First-principles data

## Y₈CSe₄S₃ (R3̄m, No. 166)
HSE06 results
calculated bandgap energy: 0.0 eV

## CuAsTe (C2/m)
r2SCAN results
density ρ: 6.05 g/cm3

## SrMnNiP2 (I-4m2)
r2SCAN results
net magnetization: 0.6 μ_B/atom

## Zr3Ni2 (P4/mbm)
r2SCAN results
density of electronic states at ε_F: 0.96 per eV per atom